Calculated properties

HSE06-D3(BJ)//r2SCAN+rVV10 predicts that the etch step (*O)2SiF(OH) + HF(g) + HF(g) → (*O)2SiF2 + HF(g) + H2O(g) (HF replacing OH, with a second HF as the proton's relay) on α-quartz SiO2(0001) with a geminal silanol density of 9.7 nm⁻² (1.44 nm² cell) has a computed band gap of the thin slab before the reaction step, including surface states of 7.45 eV, an energy of the highest occupied state of the initial slab, referenced to vacuum of -9.12 eV, a lowest unoccupied orbital energy of the initial slab on the absolute vacuum scale of -1.67 eV, a computed thin-slab band gap including surface states after the reaction step and removal of any gaseous product of 7.41 eV, a vacuum-aligned highest occupied level of the product slab, free of gaseous products of -9.10 eV and an E_LUMO − E_vac of the slab (after the step, any gaseous product desorbed) of -1.70 eV.